LDA run on orthorhombic CaSnO3 (calcium metastannate) in Pnma, no. 62, Ta_Sn center, 1 in 8 finished: calculated width of the largest electronic gap close to EF = 2.567 eV, calculated ε(lowest unoccupied) − ε(highest occupied) = 0.000 eV; vs experiment: undoped CaSnO3 (orthorhombic perovskite, Pnma): band gap = 4.4 eV
TM run on cubic BaMg3(110) in Fm-3m, no. 225, 5.5 Å film finished: workfunction = 2.52 eV
PBEsol run on GePt2SrZn, (100) film, about 9 Å thick (on the ordered crystal's own axes) (remark: doubtful) finished: DOS within ~0.2 eV of EF = 0.443 states/eV per atom
r2SCAN run on hexagonal ClHOSr(11-20) in P6_3mc, no. 186, 6.2 Å film finished: surface energy σ = 0.51 J m⁻²
r2SCAN run on Ta2W3S10 in Cm, sheet, 1 layer finished: workfunction = 5.88 eV
r²SCAN+rVV10 run on tetragonal AgIn12Mg3 in P4/mmm, no. 123, N_i^× center, 32-atom cell finished: DOS within ~0.4 eV of EF = 0.374 states/eV per atom
LDA run on tetragonal ordered Ga0.2Al0.8N(110) in I4/m, no. 87, 4.6 Å film finished: IP = 5.36 eV
r2SCAN run on MgLaSn2 in I-42m, Sr substituting for La (12-fold site), 1 in 8 finished: substitution energy E_sub = 0.84 eV
HSE06 run on trigonal C4HfSi2Ta(11-20) in P3m1, no. 156, 8.1 Å film finished: DOS within ~0.2 eV of EF = 0.077 states/eV per atom
HSE06 run on half-Heusler MgPdSb finished: DOS within ~0.2 eV of EF = 0.354 states/eV per atom, average electron speed at the Fermi level = 9.501 10⁵ m/s
HISS run on rhombohedral AgCuF6(11-20) in R-3, no. 148, 7.9 Å film finished: IP = 11.12 eV
r2SCAN run on rhombohedral F6MoZn(11-20) in R-3, no. 148, 13.0 Å film finished: surface energy σ = 0.62 J m⁻²
TM run on tetragonal AgAlCuTi(110) in P4mm, no. 99, 6.0 Å film finished: calculated Eg = 0.00 eV
r2SCAN run on trigonal HfN6Ta5 in P-3m1, no. 164, P_N center (site 3 of 3), 1 in 24 finished: DOS within ~0.4 eV of EF = 0.292 states/eV per atom
r2SCAN run on Hf2TiNbN4 in I-4m2, (100) surface, 4.4 Å film finished: surface energy σ = 1.46 J m⁻²
r2SCAN run on TaNi14Zn in P4/mmm, neutral Ni vacancy (site 4 of 5), 32-atom cell, from the pure elements (remark: doubtful: it includes the strain energy of another functional's geometry) finished: E_f = 1.22 eV
HSE06 run on AgPt, (110) film, about 8 Å thick ({100} on the underlying cubic axes), with Au for the outermost Ag finished: workfunction = 5.31 eV
PBEsol run on orthorhombic BrClLi4O in Cmcm, no. 63 finished: electron band mass = 0.47 m_0
r2SCAN run on hexagonal AsAuN2Ti4(11-20) in P-6m2, no. 187, 6.1 Å film finished: DOS within ~0.2 eV of EF = 0.552 states/eV per atom
r2SCAN run on AlAu3Ga2, (001) film, about 10 Å thick ({001} on the underlying tetragonal axes), with Pt for the outermost Au finished: workfunction = 4.57 eV
HSE06 run on tetragonal AlMnSi(100) in P4/nmm, no. 129, 9.5 Å film finished: calculated Eg = 0.00 eV
HSE06 run on orthorhombic Cu2GaNi3 in Cmmm, no. 65 finished: DOS within ~0.4 eV of EF = 0.337 states/eV per atom
r²SCAN+rVV10 run on HgSe (mercury(II) selenide), V_Hg^× center in a sheet, 32-atom cell, Hg-rich (remark: doubtful: it includes the strain energy of another functional's geometry) finished: E_f = 1.11 eV
MACE-MPA-0 (machine-learned potential) run on IrAg2CuAl4 in P3m1, Ni substituting for Ir, 1 in 4 finished: substitution energy E_sub = 0.79 eV
HSE06 run on Ta3WMo2, (100) film, about 9 Å thick (on the ordered crystal's own axes), with Ru for the outermost Mo (remark: doubtful) finished: DOS within ~0.2 eV of EF = 0.623 states/eV per atom
r²SCAN+D3(BJ) run on hexagonal BaRuY3 in P6_3/mmc, no. 194, V_Ru^× center, 30-atom cell finished: DOS within ~0.4 eV of EF = 1.005 states/eV per atom
LDA run on monoclinic Cd5Hg2S8Zn in Cm, no. 8, V_Cd^× center (site 3 of 5), 48-atom cell, from the pure elements (remark: doubtful: it includes the strain energy of another functional's geometry) finished: E_f = 4.26 eV
r²SCAN+SOC run on rhombohedral C4Ta3Ti5 in R3m, no. 160, Sc_Ti center (site 1 of 3), 1 in 20 (remark: doubtful) finished: substitution energy E_sub = 0.40 eV
PBEsol run on trigonal Co8Nb3Ti in P3m1, no. 156, V_Co^× center (site 2 of 4), 36-atom cell finished: DOS within ~0.4 eV of EF = 1.461 states/eV per atom, electron spin polarization in an energy window around EF = -10.11 %, net spin magnetic moment per cell = 9.74 μB, highest spin moment of any atom = 0.871 μB
r²SCAN+SOC run on hexagonal Ge4LaNi6 in P-6m2, no. 187, In_Ge center (9-fold site), 1 in 12 finished: DOS within ~0.4 eV of EF = 0.575 states/eV per atom
rev-vdW-DF2 run on monoclinic ordered Si2Se0.25S0.75 in Cm, no. 8 (remark: doubtful: it relaxed to a cell whose proportions differ from the given one's by over 8%) finished: atomic volume = 21.7 Å^3/atom
PBEsol run on TaNbGe in Pnma, (001) surface, 16.9 Å film finished: DOS within ~0.2 eV of EF = 0.499 states/eV per atom